Simulation summary

Calculations on a Zn atom (neighbours O at 1.91, 1.94, 2.07 and 2.11 Å; nearest metal Zn at 2.84 Å; 5.12 Å from the defect) at an O vacancy holding two H (charge +1; as H2; the missing O was bonded to 1 In, 1 Ga and 1 Zn; nearest metals In at 2.1 Å, Zn at 2.4 Å, Zn at 2.9 Å, Ga at 3.0 Å and Ga at 3.2 Å) in a-InGaZnO₄ cooled at a rate of 3 × 10¹² K/s with LAK on r2SCAN geometries (remark: a learned potential made the glass; it may ionize in a larger cell; this form is never the stable one in HSE06) yield a s-projected atomic spin population (PAW sphere) of 0.009 electrons, an α minus β p-electron population in the atom's PAW sphere of 0.004 electrons and an atomic d spin population ρ_d within the PAW radius of -0.001 electrons.